* Bi9In27Te18F in I-4m2, no spin: r2SCAN+rVV10 enthalpy of formation -0.31 eV per atom
* RbK3(TeO3)2 in P-3, No. 147: r2SCAN+rVV10 enthalpy of formation -1.68 eV per atom
* Ba3W2O9 in R-3c: r2SCAN enthalpy of formation -2.92 eV per atom
* U2Re in C2/m, No. 12: r2SCAN enthalpy of formation -0.04 eV per atom
* Zn2V4O9 in C2/c, No. 15: r2SCAN+U enthalpy of formation -2.27 eV per atom
* Co3Ga6Al18F in P-6, no spin: r2SCAN enthalpy of formation -0.20 eV per atom
* BaAg2GeS4 in I222, No. 23, NM calculation: r2SCAN+rVV10 enthalpy of formation -0.94 eV per atom
* Zn32Ta15SbO72 in P3, No. 143: r2SCAN enthalpy of formation -2.25 eV per atom
* Cs4CdAs14 in P2_1/c, No. 14: r2SCAN+rVV10 enthalpy of formation -0.39 eV per atom
* SnSi15F64 in P-43m, No. 215: rev-vdW-DF2 enthalpy of formation -3.13 eV per atom
* Ba2MgCu2 in R-3m, No. 166: r2SCAN+rVV10 enthalpy of formation 0.00 eV per atom
* Ni3InN in Pm-3m, No. 221: r2SCAN enthalpy of formation -0.14 eV per atom
* CeTc4P2 in P4_2/mnm, No. 136: r2SCAN enthalpy of formation -0.76 eV per atom
* glaserite-type K3ScV2O8: r2SCAN enthalpy of formation -2.80 eV per atom
* Hf3In4 in P4/mbm: r2SCAN enthalpy of formation -0.12 eV per atom
* ScRhIn in P-62m: r2SCAN+rVV10 enthalpy of formation -0.76 eV per atom
* CoGaGe in P2_1/m, No. 11: r2SCAN enthalpy of formation -0.06 eV per atom
* Ca5Al5Bi in P-6m2: r2SCAN enthalpy of formation -0.48 eV per atom
* Hf3V2Ge3 in P63/mcm: r2SCAN+rVV10 enthalpy of formation -0.72 eV per atom
* Ni5Ge2 in P6_3cm, No. 185: PBEsol enthalpy of formation -0.33 eV per atom
* ZrTe4 in P4/mcc, No. 124: r2SCAN+rVV10 enthalpy of formation -0.66 eV per atom
* AgPS in Pnma, No. 62: r2SCAN+rVV10 enthalpy of formation -0.15 eV per atom
* Cd2ZnTe2Se in Cmc2_1, No. 36: r2SCAN enthalpy of formation -0.63 eV per atom
* Sr7Mg16CdP16 in P-3m1, No. 164: PBEsol enthalpy of formation -0.90 eV per atom
* ZrPd3Si3 in Cmcm, No. 63: r2SCAN enthalpy of formation -0.73 eV per atom
* Ag(C4H6N2S)(NO3) in P2_1, No. 4: r2SCAN+rVV10 enthalpy of formation -0.18 eV per atom
* Ag16Al7SiB8NS31 in P1, No. 1, NM calculation: B3LYP enthalpy of formation -0.62 eV per atom
* Ni3AlO6 in R3: r2SCAN enthalpy of formation -1.59 eV per atom
* Hf2NbIn in Cmcm: r2SCAN enthalpy of formation -0.16 eV per atom
* SrMg11Pt in C2/m, No. 12: r2SCAN enthalpy of formation -0.19 eV per atom
* LuBiO4 in P4212: r2SCANh enthalpy of formation -2.16 eV per atom
* Ag8Ga7SbO16 in R-3m: HSE06 enthalpy of formation -1.15 eV per atom